Computed values

Formula & Space group & System & Functional & Calculated VBM–CBM gap [eV] & expt. \\
\hline
Mg2SnZnO4 & P2/m, no. 10 & at a pressure of 16 GPa & HSE06 & 0.64 & - \\
GeSi5 & P-3m1, no. 164 & +1% uniaxial deformation along [0001] & HSE06@PBE & 0.89 & - \\
Zn2SeTe & R3m & R3m order with 38% unlike pairs & r2SCAN & 0.99 & ZnSe0.5Te0.5 (alloy, F-43m): band gap 2.12 eV \\
Cd2Mn2SSe3 & P1, no. 1 & +2.4% uniaxial deformation along [001] & HSE06 & 2.30 & - \\